Calculated properties

When CuGaS2 (I-42d) is measured, the density is 4.29 g/cm³ (chalcopyrite). With DFT-r2SCAN, we obtain for chalcopyrite copper gallium sulfide a crystal density of 4.41 g cm⁻³, a ΔE vs. competing phases of -68 meV per atom and a cohesive energy per atom of 3.87 eV/atom.
In experiments on SrPt5 (P6/mmm), the density is 16.14 g/cm³ (Cu5Ca type). With DFT-r2SCAN, we obtain for CaCu5-type SrPt₅ a crystal density of 15.75 g cm⁻³, a ΔE vs. competing phases of -47 meV per atom, a cohesive energy per atom of 5.63 eV/atom and a N(EF) of 0.50 per eV per atom.
With DFT-r2SCAN, we obtain for LaRhGe (space group P4/nmm) a crystal density of 7.90 g cm⁻³, a cohesive energy per atom of 5.35 eV/atom and a N(EF) of 0.518 per eV per atom.
With r2SCAN+rVV10, we obtain for Y₃AlS₆ (space group Cmc2₁) a crystal density of 3.57 g cm⁻³, a ΔE vs. competing phases of -2 meV per atom and a cohesive energy per atom of 5.67 eV/atom.